1. BiTaSe4 [P2/m, No. 10]: PBE+D3(BJ) mean density of states in a window of roughly ±0.2 eV centred on E_F 0.171 states/eV per atom
2. NaTl, (001) film, about 8 Å thick, with Rb for the outermost Na: GGA-PBEsol mean density of states in a window of roughly ±0.2 eV centred on E_F 0.726 states/eV per atom
3. GeIn2Te4 [R-3m]: rev-vdW-DF2 mean density of states in a window of roughly ±0.2 eV centred on E_F 0.298 states/eV per atom
4. MgCuAl2, film with its surfaces parallel to the (001) planes, thickness ≈ 14 Å: LDA mean density of states in a window of roughly ±0.2 eV centred on E_F 0.353 states/eV per atom
5. antifluorite Ir2P, (1 1 1) surface, 9.7 Å thick film: GGA-PBE mean density of states in a window of roughly ±0.2 eV centred on E_F 0.342 states/eV per atom
6. BaAlSi [P-6m2, No. 187], (11-20) surface, 8.6 Å thick film: r²SCAN mean density of states in a window of roughly ±0.2 eV centred on E_F 0.555 states/eV per atom
7. RuCoAl2 [P4/mmm, No. 123]: GGA-PBEsol mean density of states in a window of roughly ±0.2 eV centred on E_F 0.569 states/eV per atom, avg. Fermi velocity v_F 3.838 10⁵ m/s, Voigt–Reuss–Hill shear modulus 117.4 GPa, VRH Young's modulus 295.4 GPa, stiffness matrix element C11 321.0 GPa, stiffness matrix element C12 135.8 GPa
8. HfSnS2Se2 [P2/m], sheet, 1 layer: PBE+D3(BJ) (remark: doubtful) mean density of states in a window of roughly ±0.2 eV centred on E_F 0.127 states/eV per atom